Calculated properties

Task: estimate the r2SCAN+rVV10 result for a (0001) slab of GdBi₄CrGe₆Te₁₅ (space group P3).
Answer: surface formation energy 0.16 J m-2

Task: estimate the r2SCAN meta-GGA result for a (100) slab of antiperovskite La₃InN (space group Pm3̄m).
Answer: surface formation energy 0.88 J m-2

Q: What does r2SCAN meta-GGA give for a (310) slab of Na₁₄Li (space group I4/m)?
A: The surface formation energy is 0.24 J m-2.

Task: estimate the r2SCAN meta-GGA result for a (102) slab of RbMnZnAs₂ (space group Pnma).
Answer: surface formation energy 0.42 J m-2

Task: estimate the r2SCAN+rVV10 result for a (230) slab of ordered ZnSn₀.₅Si₀.₅N₂ (space group Pc) (remark: may be polar).
Answer: surface formation energy 2.12 J m-2

Task: estimate the r2SCAN meta-GGA result for a (011) slab of ordered Zr₀.₂₅Ti₀.₇₅O₂ (space group C222).
Answer: surface formation energy 1.00 J m-2

Task: estimate the r2SCAN meta-GGA result for a (112) slab of MnO (manganese(II) oxide) (space group I4̄m2).
Answer: surface formation energy 1.09 J m-2

Task: estimate the r2SCAN meta-GGA result for a (122̄) slab of ordered Zn₂Ga₀.₅Al₂.₅Se₆ (space group P1) (remark: perhaps lowered by a distortion).
Answer: surface formation energy 0.49 J m-2